Simulation summary

- AgBiSCl2 in Cmcm, Sm on Bi's site: DD-RSH-CAM (remark: 4f levels left out) (+2/+1) CTL above the VBM 0.07 eV, (+2/+1) CTL below the CBM 2.45 eV, (+1/0) CTL above the VBM 0.47 eV, donor ionization energy (+1/0) 2.05 eV, (0/-2) CTL above the VBM 2.49 eV, (0/-2) CTL below the CBM 0.03 eV
- eta carbide (Fe$_2$C), (1 1 0) face, terminated by Fe over Fe and 2 C: r2SCAN on-site magnetic moment μ of the outermost Fe atoms 2.31 μ_B
- BiSb$_3$Te$_6$ in #8, antimony antisite on the bismuth site (SbBi), at the chemical potential limit most favorable to the defect: r2SCAN+rVV10 with HSE06 band edges ΔE$_f$(q = 0) with the Fermi energy at the VBM -0.06 eV
- NaLiCO$_3$ (0 1 0) in #1, terminated by Li over 2 Li, from the bulk band edges: HSE06 IP 6.87 eV